Simulation summary

## TiMoWSnS8 (space group P-1, #2)
GFN1-xTB (tight binding) results
remark: doubtful: the cell and its end members may not have kept one structure
mixing enthalpy with respect to C2/m TiMo2SnS8 and C2/m TiW2SnS8: -1.759 meV per atom